First-principles data

Ni2Fe3 [C2/m, #12]
functional: DFT-PBEsol
shortest interatomic distance: 2.396 Å

YLa5O9 [Cm, #8], point defect P_{O} (site 1 of 9), 1 in 18
functional: DFT-PBEsol
mean distance between the dopant and its 4 nearest neighbours: 2.831 Å
atomic volume change ΔΩ/Ω0: 7.185 %

AlGaNAs(11-20) surface [P3m1, #156], 5.4 Å film
functional: DFT (r2SCAN)
electron affinity: 4.45 eV

TiHf3NbC5 [Cm], neutral Hf vacancy (site 3 of 3), 30-atom cell
functional: SCAN
electronic density of states near the Fermi level (within about 0.4 eV): 0.318 states/eV per atom

copper disulphide(001) surface [Pa-3, #205], 11.6 Å film
functional: r²SCAN+D4
remark: doubtful: it includes the strain energy of another functional's geometry
γ_surf: 0.46 J/m²

elemental silver, (0001) surface slab, about 14 Å thick, with Ni for the outermost Ag
functional: DFT (LDA)
remark: doubtful
highest spin moment of any atom: 0.636 Bohr magnetons

alpha-aluminium oxide(0001) surface, 4.4 Å film
functional: DFT-PBEsol
electron affinity: 2.20 eV
measured: Al2O3 (phase not stated): electron affinity 1.92 eV

disodium acetylide(110) surface [I41/acd, #142], 11.8 Å film
functional: PBE0@PBE
calculated Eg (direct): 5.180 eV